Simulation summary

formula & system & theory & remark & result \\
\hline
ZnEt2 adsorbed on hydroxylated monoclinic ZrO2(-111), with 4.5 bridging OH per nm² & coverage 0.75 per nm², intact & HSE06-D3//r²SCAN+rVV10 & not checked against measurements; a bond of the surface opens & adsorption energy (negative if bound) -1.72 eV \\
(CH3)3CNH2 on the (111) surface of molybdenum & - & r²SCAN+rVV10//rev-vdW-DF2 & the same calculation in rev-vdW-DF2 missed its lab check & adsorption energy (negative if bound) -1.53 eV; formation energy (against CH4(g), NH3(g) and H2(g)) 1.40 eV \\
HF on the (211) surface of rhodium & - & r²SCAN+rVV10//rev-vdW-DF2 & the same calculation in rev-vdW-DF2 missed its lab check; the slab's lower magnetic state isn't used & adsorption energy (negative if bound) -0.45 eV \\
Al(CH3)3 on Al/Sc-terminated Al3Sc(111) with 8.6 preadsorbed Cl atoms/nm² & simulation cell of 1.16 nm² in the surface plane & RPBE//rev-vdW-DF2 & the same calculation in rev-vdW-DF2 missed its lab check on clean surfaces & adsorption energy (negative if bound) 0.47 eV \\
SiH3 on the Si(100)-(2×1):H surface, one H on every dimer atom & intact molecule, surface coverage 0.85 nm^-2 & ωB97M-V//r²SCAN+rVV10 & not checked against measurements; a bond of the surface opens & adsorption energy (negative if bound) -0.79 eV \\
trimethyl(pyrrolidino)silane adsorbed on bare Cu2O(111) & intact molecule, surface coverage 0.81 nm^-2 & RPBE-D3//r²SCAN+rVV10 & not checked against measurements & adsorption energy (negative if bound) -1.75 eV \\
adsorbed SiCl4 on a dried amorphous SiO2 surface having strained, exposed Si atoms and 1.4 free OH groups per nm² & intact molecule, surface coverage 0.69 nm^-2 & r²SCAN+rVV10 & this method missed its lab check; one small patch, and a learned potential made the glass; the surface is metastable, as it has a lower form; at best metastable, as a reacted form is lower in r2SCAN+rVV10 & adsorption energy (negative if bound) -0.56 eV \\
AlMe2Cl adsorbed on hydroxylated α-Al2O3(0001), with 15.3 bridging OH per nm² & intact molecule, surface coverage 0.73 nm^-2 & ωB97M-V//r²SCAN+rVV10 & not checked against measurements; counts from the monomer, though the vapour can be largely dimers & adsorption energy (negative if bound) -2.01 eV \\
Ir(EtCp)(cod) adsorbed on Ir(111) & cod: 1,5-cyclooctadiene & rev-vdW-DF2 & this method missed its lab check & adsorption energy (negative if bound) -1.34 eV; formation energy (against Ir(s), CH4(g) and H2(g)) 14.05 eV \\
SiMe3(NEt2) adsorbed on TiN(111), with a full layer of NH in the places of the next N & intact molecule, surface coverage 1.08 nm^-2 & r²SCAN+rVV10 & not checked against measurements; an idealized termination & adsorption energy (negative if bound) -0.71 eV \\
ZnEt2 adsorbed on hydroxylated monoclinic HfO2(-111), with 2.3 terminal OH, 2.3 bridging OH and 2.3 H2O per nm² & intact molecule, surface coverage 0.76 nm^-2 & ωB97M-V//r²SCAN+rVV10 & not checked against measurements & adsorption energy (negative if bound) -1.02 eV \\
Ru(acac)3* on Ru(0001) with 5.0 O* per nm² & 1.59 nm² cell, acac: acetylacetonate & rev-vdW-DF2 & this method missed its lab check on clean surfaces & adsorption energy (negative if bound) -2.61 eV; change in adsorption energy from the clean surface (positive if weaker) 0.54 eV \\
Ta(NtBu)(NEt2)3 adsorbed on bare anatase TiO2(101) & intact molecule, surface coverage 0.52 nm^-2 & ωB97M-V//r²SCAN+rVV10 & not checked against measurements & adsorption energy (negative if bound) -1.82 eV \\
CO2 adsorbed on hydroxylated hexagonal La2O3(0001), with 10.0 OH per nm² & coverage 0.83 per nm², intact & HSE06-D3//r²SCAN+rVV10 & not checked against measurements; one of several forms of this termination; the surface is metastable, as it has a lower form; a bond of the surface opens & adsorption energy (negative if bound) -1.56 eV \\
cyclic adsorbate CH(SiCl3)CHCHCHCH on the silicon-terminated (011) facet of RhSi (MnP-type phase, lattice constants b < a < c) & - & rev-vdW-DF2 & this method missed its lab check & adsorption energy (negative if bound) -1.74 eV; formation energy (against HCl(g), SiH4(g), CH4(g) and H2(g)) 1.70 eV \\
EtOH adsorbed on bare CoSi2(111), ending in a Si-Co-Si trilayer & coverage 0.91 per nm², intact & rev-vdW-DF2 & not checked against measurements & adsorption energy (negative if bound) -0.68 eV \\
H2O* on β-Ga2O3(010) fluorinated with 2.9 on-top and 8.7 bridging F per nm² & intact molecule, surface coverage 0.73 nm^-2 & RPBE-D3//r²SCAN+rVV10 & not checked against measurements; the surface is metastable, as it has a lower form & adsorption energy (negative if bound) -1.25 eV \\
N2(ads) on Si-terminated TiSi2(111), C54 phase & - & rev-vdW-DF2 & this method missed its lab check & adsorption energy (negative if bound) -0.35 eV; formation energy (against NH3(g) and H2(g)) 1.33 eV \\
SiH3Cl adsorbed on a free monolayer of MoS2 & coverage 0.72 per nm², intact & rev-vdW-DF2//r²SCAN+rVV10 & not checked against measurements & adsorption energy (negative if bound) -0.27 eV \\
HCl on an unsupported h-BN monolayer & intact molecule, surface coverage 0.74 nm^-2 & RPBE-D3//r²SCAN+rVV10 & not checked against measurements & adsorption energy (negative if bound) -0.21 eV \\
InMe3 adsorbed on bare bixbyite Y2O3(111) & intact molecule, surface coverage 0.52 nm^-2 & RPBE-D3//r²SCAN+rVV10 & not checked against measurements & adsorption energy (negative if bound) -1.64 eV \\
H2S adsorbate on the clean (0001) surface of cobalt & intact molecule, surface coverage 1.19 nm^-2 & r²SCAN+rVV10 & this method missed its lab check; at best metastable, as a reacted form is lower in r2SCAN+rVV10 & adsorption energy (negative if bound) -0.90 eV \\
RuCp2 adsorbed on a free sheet of graphene & intact molecule, surface coverage 0.77 nm^-2 & RPBE-D3//r²SCAN+rVV10 & not checked against measurements & adsorption energy (negative if bound) -0.49 eV \\
HF adsorbed on zinc-blende ZnS(110), with one H2S for each top Zn, a third of them split into SH and H & coverage 0.82 per nm², intact & RPBE-D3//r²SCAN+rVV10 & not checked against measurements; the surface is metastable, as it has a lower form & adsorption energy (negative if bound) -0.45 eV \\
TMSCl adsorbed on the clean W(110) surface & intact molecule, surface coverage 0.88 nm^-2 & rev-vdW-DF2 & the same calculation in r2SCAN+rVV10 missed its lab check; at best metastable, as a reacted form is lower in r2SCAN+rVV10 & adsorption energy (negative if bound) -0.67 eV \\